First-principles data

Crystal	Space group	System	Functional	Remark	Valence band maximum below the vacuum level [eV]	observed
W2S3Se	P2/m	sheet, 4 layers	PBE0@PBE	-	5.4	-
monoclinic aluminium tantalate	No. 12	(100)-oriented surface, 5.8 Å thick	PBE	-	7.7	-
r-boron nitride	No. 160	free-standing 2D crystal, 3-layer slab	rev-vdW-DF2	doubtful	5.8	-
Bi2Sb2Se3S3	Cm	sheet, 2 layers	PBE0@PBE	doubtful	6.1	-
Y2ScAlO6	R-3	(11-20) surface, 8.2 Å film	PBEsol	-	6.1	-
ScGaN2	R-3m	(10-10) surface, 3.6 Å film	PBEsol	-	4.5	-
InGa3N4	Cm	(010) surface, 6.5 Å film	optB86b-vdW	-	5.8	-
15R-zinc(II) sulfide	-	(11-20)-oriented surface, 7.6 Å thick	HSE06+D4	-	6.9	ZnS (phase not stated): ionisation energy 7.5 eV